{"formula": "AlBNAs", "sg": "P3m1", "xc": "SevenNet-0 (machine-learned potential)", "formation energy [eV per atom]": -0.54}
{"formula": "orthorhombic Ti₃TaSi₂Ge₂", "sg": "Pmmm", "xc": "DFT-PBEsol", "remark": "doubtful: it includes the strain energy of another functional's geometry", "formation energy [eV per atom]": -0.47}
{"formula": "monoclinic SnHfS₄", "sg": "C2/m", "xc": "rev-vdW-DF2", "formation energy [eV per atom]": -1.06}
{"formula": "monoclinic VNb₃TaN₅", "sg": "Cm", "xc": "DFT-r2SCAN", "formation energy [eV per atom]": -1.35}
{"formula": "orthorhombic FeMnCs₂S₄", "sg": "Imm2", "xc": "DFT-PBE", "remark": "not the ground state", "formation energy [eV per atom]": -0.88}
{"formula": "tetragonal Ga₂AlYN₄", "sg": "I4̄", "xc": "DFT-PBEsol", "formation energy [eV per atom]": -0.97}
{"formula": "trigonal Pb₂GeTe₃", "sg": "P3m1", "xc": "DFT-PBE", "formation energy [eV per atom]": -0.31}
{"formula": "hexagonal Mn₃B₃C", "sg": "P6₃/mmc", "xc": "DFT-PBE", "formation energy [eV per atom]": 0.35}